Computed values

| crystal | case | method | remark | initial-state Zn 1s binding-energy shift (relative to its element's mean in the defect-free film) [eV] | initial-state Zn 1s binding-energy shift (relative to the same atom without the defect) [eV] |
|---|---|---|---|---|---|
| amorphous InGaZnO₄ (a-InGaZnO₄) | Zn atom (neighbours O at 1.90, 1.96, 2.02 and 2.14 Å; nearest metal In at 2.82 Å; 1.96 Å from the defect) at an O vacancy (charge +2; the missing O was bonded to 1 In and 3 Zn; nearest metals Zn at 2.0 Å, In at 2.2 Å, Zn at 2.4 Å, Zn at 2.7 Å and Zn at 3.3 Å) | DFT-r2SCAN | not checked against measurements; a learned potential made the glass; includes a lasting rearrangement of the glass; without the cell's charged background, about 0.2 eV higher per unit of positive charge; with the core hole its sign may differ | 0.59 | 0.55 |